DFT results

| formula | symmetry | system | functional | calculated smallest direct gap [eV] | lab value |
|---|---|---|---|---|---|
| (010)-oriented magnesium metavanadate surface | C2/m | film thickness 3.5 Å | HSEsol | 4.114 | - |
| lead monoselenide | Cmcm | isolated sheet, N = 3 layers | HSE06@PBE | 1.438 | bulk PbSe (rocksalt, Fm-3m): smallest direct gap = 0.29 eV (300 K, direct) |
| (110)-oriented beryllium telluride surface | F-43m | film thickness 7.9 Å | LAK | 2.895 | bulk BeTe (F-43m): smallest direct gap = 4.1 eV (298 K) |
| diantimony trisulfide | R-3m | - | HSEsol | 0.488 | Sb2S3 (Pnma): smallest direct gap = 1.72 eV (single crystal, optical absorption) |
| (11-20)-oriented ordered Sc0.5Al0.5N surface | R-3m | film thickness 9.1 Å | WC | 1.332 | - |
| K3P | P63/mmc | (0001) surface, 15.2 Å film | PBE0@PBE | 1.475 | - |
| BiSnSbTe4 | R3m | isolated sheet, N = 2 layers | HSEsol | 0.651 | - |
| indium monochloride | - | thin film exposing the (001) face, t ≈ 9 Å, outermost In atoms replaced with Au | HSE06 | 4.066 | - |
| diamond (carbon) | - | (111)-oriented surface, hydrogen-terminated film, 8.2 Å thick | HSE06@PBE | 3.571 | bulk C (diamond, Fd-3m): smallest direct gap = 7.3 eV |
| (010)-oriented ordered Sc0.5In0.5N surface | Pmmn | film thickness 6.9 Å | PBEsol | 1.802 | - |
| zinc blende gallium mononitride | F-43m | - | PBE0@PBE | 3.668 | band gap = 3.28 eV (zincblende, 0 K) |
| (010)-oriented Al3PAs2 surface | Cc | film thickness 11.9 Å | HSE06@PBE | 2.127 | - |
| (11-20)-oriented Zn2CdTe3 surface | P3m1 | film thickness 4.3 Å | PBE+D3 | 2.346 | - |
| (11-20)-oriented ordered In0.4Ga0.2Al0.4P surface | R3m | film thickness 6.0 Å | LDA | 0.625 | - |
| (001)-oriented lanthanum yttriate surface | C2/m | film thickness 5.7 Å | HSE06 | 4.659 | - |
| ordered MoS0.5SeTe0.5 | P21/m | - | r2SCAN+D3(BJ) | 1.367 | - |
| BiSi2TaO8 | I-4m2 | (100) surface, 6.9 Å film | HSE06@PBE | 4.236 | - |
| (111)-oriented red copper oxide surface | Pn-3m | film thickness 5.0 Å | HSE06 | 2.037 | bulk Cu2O (Pn-3m): band gap = 2.1 eV (298 K) |
| (11-20)-oriented KO3Br surface | R3m | film thickness 11.8 Å | HSEsol | 5.487 | - |
| (100)-oriented In2GaPAs2 surface | I-4m2 | film thickness 8.4 Å | rSCAN | 1.183 | - |
| zirconium orthogermanate | Cmmm | - | HSE06@PBE | 3.076 | - |
| SnPtSe4 | P2/m | - | r2SCAN+rVV10 | 0.890 | - |
| Al2B3N5 | C2 | (100) surface, 9.4 Å film | HSE06@PBE | 5.033 | - |
| Li3Ga2AlO6 | C2/m | (010) surface, 4.3 Å film | HSE06@PBE | 3.704 | - |